First-principles data

When an O atom (bonded to 2 In and 1 Zn; 3.04 Å from the defect) at an O vacancy (charge +2; the missing O was bonded to 3 In and 1 Zn; nearest metals In at 2.2 Å, In at 2.4 Å, In at 2.8 Å, In at 3.3 Å and Zn at 3.5 Å) in low-density amorphous InGaZnO4 (5.53 g/cm³) is calculated with HSE06 on r²SCAN geometries (remark: such values missed their lab check; a learned potential made the glass; includes a lasting rearrangement of the glass), the C_Q(¹⁷O) is 4.86 MHz. When an O atom (bonded to 2 Ga and 2 Zn; 2.92 Å from the defect) at an O vacancy holding one H (charge +1; as H on metal; the missing O was bonded to 1 Ga and 3 Zn; nearest metals Zn at 1.7 Å, Zn at 1.8 Å, Zn at 2.6 Å, Ga at 3.2 Å and Ga at 3.2 Å) in a-Ga-Zn-O (cation ratio Ga:Zn = 1:1) is calculated with HSE06 on r²SCAN geometries (remark: such values missed their lab check; a learned potential made the glass; includes a lasting rearrangement of the glass), the C_Q(¹⁷O) is 2.57 MHz.